First-principles data

## AlLuSeTe3Zn (space group P1)
PBEsol results
average electron effective mass: 0.37 mₑ

## Ca2F2Te (space group P-3m1), -0.5% biaxial strain in the (11-20) plane
AM05 results
average electron effective mass: 0.55 mₑ

## SrSc2O4 (strontium scandate) (space group C2/m)
LDA results
average electron effective mass: 1.74 mₑ

## ordered Mg0.2Zn0.8Se0.8Te0.2 (space group Imm2), -3.6% biaxial strain in the (001) plane, other dimensions held
PBEsol results
average electron effective mass: 0.12 mₑ

## AlGaS3 (space group R3m)
r²SCAN+D3(BJ) results
average electron effective mass: 0.31 mₑ

## C5FeO5 (space group C2/c)
r²SCAN+D3(BJ) results
average electron effective mass: 3.87 mₑ

## LaTaO4 (space group I41/a), at 10 GPa
r2SCAN results
average electron effective mass: 1.87 mₑ

## AlNbO6Pb2 (space group Fm-3m)
HSE06 results
average electron effective mass: 0.58 mₑ

## monoclinic aluminum orthoniobate (space group C2/m)
PBEsol results
remark: doubtful
average electron effective mass: 1.29 mₑ

## bismite (bismuth sesquioxide), +1% uniaxial strain along [100]
PBEsol results
average electron effective mass: 0.87 mₑ

## Al4CdSSb4 (space group R3m)
HSE06 results
average electron effective mass: 0.17 mₑ

## ordered In0.5Ga0.5Cl3 (space group C2)
r²SCAN+D3(BJ) results
remark: doubtful
average electron effective mass: 0.57 mₑ

## BaBiHgNa (space group F-43m)
vdW-DF-C09 results
average electron effective mass: 0.33 mₑ

## CdMgTe6Zn4 (space group P3m1)
HSE06 results
average electron effective mass: 0.12 mₑ

## AsB2Sb (space group Cm), +3% uniaxial strain along [100]
HSE12s results
average electron effective mass: 0.29 mₑ

## InS (indium(II) sulfide) (space group Pnnm), +1.5% uniaxial strain along [100]
PBEsol results
remark: doubtful: it relaxed to a cell whose proportions differ from the given one's by over 8%
average electron effective mass: 0.24 mₑ
lab value: unstrained InS (orthorhombic, Pnnm): electron mass 0.4 m_e

## α-elemental boron, +2.4% biaxial strain in the (11-20) plane, other dimensions held
LDA results
average electron effective mass: 0.67 mₑ
lab value: unstrained B (β-rhombohedral, R-3m): electron mass 4.5 m_e

## Pb3CdS4 (space group Amm2)
HSE06 results
average electron effective mass: 0.18 mₑ

## rhombohedral moly disulfide
HSE06+D3 results
remark: doubtful
average electron effective mass: 0.60 mₑ
lab value: MoS2 (P63/mmc): electron mass 0.85 m_e (approximate, electron-doped surface layer, density of order 1e13 cm-2, ARPES)

## B6CaO12Pb2 (space group R-3)
PBEsol results
remark: doubtful
average electron effective mass: 1.94 mₑ

## CaZrO3 (calcium zirconium trioxide) (space group Amm2)
AM05 results
average electron effective mass: 1.17 mₑ

## ScC3O6H3 (space group R3m)
SCAN results
average electron effective mass: 1.19 mₑ

## PbZn7O8 (space group P3m1), +1.5% biaxial strain in the (0001) plane
r2SCAN results
average electron effective mass: 0.59 mₑ

## C18H10S4 (space group P-1)
SCC-DFTB+LJ (tight binding) results
remark: doubtful
average electron effective mass: 1.81 mₑ

## Ga4Sb2SeSn (space group I-42m)
HSE12s results
average electron effective mass: 0.04 mₑ

## ordered Ba0.5Ca0.5Al2Se2Te2 (space group C222), +1.5% uniaxial strain along [010], other dimensions held
PBEsol results
average electron effective mass: 0.40 mₑ

## Br2LiO4Sb3 (space group Amm2), -1% biaxial strain in the (100) plane
r2SCAN results
average electron effective mass: 0.57 mₑ

## C12H8AgN5O3 (space group C2), at 4.5 GPa
HSE06+D3(BJ) results
average electron effective mass: 1.74 mₑ

## Cu3Al3SiSe8 (space group P-4)
r2SCAN results
average electron effective mass: 0.21 mₑ

## C16H10HgN4S4 (space group C2), -2.4% biaxial strain in the (001) plane
rVV10 results
remark: doubtful
average electron effective mass: 0.57 mₑ

## ClCsO2 (space group Cmcm), +3% biaxial strain in the (100) plane
HSE06 results
remark: doubtful
average electron effective mass: 0.93 mₑ

## C2N2S2Se (space group Pnma), +3.6% biaxial strain in the (001) plane, other dimensions held
r²SCAN+D3(BJ) results
average electron effective mass: 0.85 mₑ